Computed values

crystal  symmetry  method  result
NiRh  C2/m  r2SCAN meta-GGA  ⟨V_Bader⟩(Ni) 10.6 Å3; ⟨V_Bader⟩(Rh) 14.3 Å3
C7H14NNaO9P2  P-1  r²SCAN+rVV10  minimum O–H interatomic distance 0.97 Å; minimum C–H interatomic distance 1.08 Å; minimum N–H interatomic distance 1.08 Å; smallest carbon–carbon separation d_min 1.38 Å; minimum C–O interatomic distance 1.43 Å; minimum P–O interatomic distance 1.49 Å